Computed values

According to PET-OMat-S (machine-learned potential), wurtzite AlP in P63mc has a mean atomic volume of 20.9 Å³ per atom.